B2Co2Mg (space group I4/mmm) / SCAN+rVV10 / DOS within ~0.2 eV of EF 0.224 states/eV per atom
rock-salt zirconium mononitride (space group Fm-3m), V(Zr)^×, 32-atom host supercell, N-rich regime / DFT-LDA (remark: doubtful: it includes the strain energy of another functional's geometry) / formation enthalpy -0.29 eV
vanadyl dibromide (space group Immm), sheet, 3 monolayers / rVV10 / energy of cleavage 0.34 J/m^2
Al4CoTi (space group Amm2), V(Co)^×, 36-site supercell / hybrid DFT (HSE06) / DOS within ~0.4 eV of EF 0.392 states/eV per atom
Ga5Sr (space group P6/mmm), (11-20) surface, 4.6 Å slab / PET-OMat-S (machine-learned potential) / γ_surf 0.49 J/m^2
Au4Sn (space group I4/m) / PBEsol+D3 / DOS within ~0.4 eV of EF 0.303 states/eV per atom
chalcopyrite copper indium diselenide, Zn(Cu), substituted fraction x = 1/10 / hybrid DFT (HSE06) (remark: doubtful: it includes the strain energy of another functional's geometry) / energy of substitution 0.51 eV
fluorite-type PtSn2 (space group Fm-3m), Ta(Sn), substituted fraction x = 1/16 / DFT-LDA (remark: doubtful: it includes the strain energy of another functional's geometry) / energy of substitution 0.51 eV
Co5Mn6Ni (space group Immm), (001) surface, 6.0 Å slab / hybrid DFT (HSE06) / DOS within ~0.2 eV of EF 0.171 states/eV per atom / highest spin moment of any atom 3.944 Bohr magnetons
Ag5Sc6Sn, (001) film, ~7 Å thick ({110} of the parent cubic lattice) / v2-sregTM / WF 3.79 eV
ZrTi2SnS8 (space group P2/m), Sb substituting for Sn, 1 in 4 / vdW-DF-cx / calculated energy gap between occupied and unoccupied states 0.000 eV
hexagonal gallium(II) telluride (space group P63/mmc), Lu(Te), 25% Lu doping / r2SCAN+D3(BJ) / a 3.972 Å / c lattice constant 16.55 Å / average distance from the impurity site to the 3 nearest atoms 2.952 Å / atomic volume change ΔΩ/Ω0 -7.295 %
SSeSnZn, sheet / DFT (r2SCAN) (remark: doubtful) / valence band maximum below the vacuum level 5.87 eV
La4OSn2 (space group P21/m), V(O)^×, 28-site supercell / BEEF-vdW / DOS within ~0.4 eV of EF 0.950 states/eV per atom
CdGaSbSe (space group R3m), (11-20) surface, 10.8 Å slab / HISS+SOC / valence band maximum below the vacuum level 5.51 eV
Hf2PtSi2 (space group P4/mbm), (100) surface, 12.6 Å slab / hybrid DFT (HSE06) / DOS within ~0.2 eV of EF 0.296 states/eV per atom
AgO6V2 (space group P-1), (110) surface, 9.9 Å slab / hybrid DFT (HSE06) / calculated band gap Eg 1.78 eV
F6FeY (space group Fm-3m), (001) surface, 12.3 Å slab / PBEsol+SOC / magnetic moment 0.62 Bohr magnetons per atom
Zr2Ti3N5 (space group Immm) / DFT (PBEsol) / minimum optical phonon frequency ω_min at the Γ point (imaginary modes negative) 149.6 cm-1
SnGe3Te4 (space group R3m) / hybrid DFT (HSE06) / calculated largest energy gap near the Fermi level 0.334 eV / calculated energy gap between occupied and unoccupied states 0.334 eV
Rh8Sb2Zr (space group Immm), (001) surface, 18.2 Å slab / DFT (r2SCAN) / mean nearest-neighbour distance 2.655 Å / slab thickness d between the centres of the outermost atoms 16.53 Å / shortest interatomic distance 2.607 Å
AuCu6In (space group P-6m2), neutral Cu vacancy (site 2 of 2), 24-atom cell / DFT (PBEsol) / DOS within ~0.4 eV of EF 0.287 states/eV per atom
AlAs3In6P4 (space group Cm), As(P)^× (site 4 of 4), 42-site supercell / DFT (PBEsol) / calculated energy gap between occupied and unoccupied states 0.156 eV
Mg2CdSc3Ta3 (space group Fmm2) / DFT (PBEsol) / average volume per atom 20.0 Å3/atom